First-principles data

With SevenNet-l3i5 (machine-learned potential), we obtain for cadmium aluminate (#74) a volume per atom of 11 A^3/atom.

With SevenNet-0 (machine-learned potential), we obtain for ZrTiSi4 (C2/m) a volume per atom of 16 A^3/atom.